According to GGA-PBEsol, a neutral scandium vacancy defect (site 3 of 3) in Sc8C5 in C2/m (supercell size: 26 atoms) has a DOS within ~0.4 eV of E_F of 0.470 states/eV per atom.